Computed values

GdGaO₃ (gadolinium orthogallate) in Pm3̄m by r²SCAN -> optical absorption threshold at 10 per micron 4.620 eV, optical reflectivity at a wavelength of 589 nm 14.76 %, RI at 589 nm 2.248, extinction coefficient k at 589 nm 0.000, RI at 193 nm 2.505, extinction coefficient k at 193 nm 1.071
Ga₃AlN₂As₂ in R3m by r²SCAN+D3(BJ) (remark: doubtful: it includes the strain energy of another functional's geometry) -> E_f -0.28 eV atom⁻¹
C₄H₄BI₃N₂ in P1̄ by PET-MAD-S 1.6+D3(BJ) (machine-learned potential) -> E_f -0.15 eV atom⁻¹
ordered HfSi₁.₂₅Ge₀.₇₅ in Cm by optB88-vdW -> DOS near EF (about ±0.4 eV) 0.305 states/eV per atom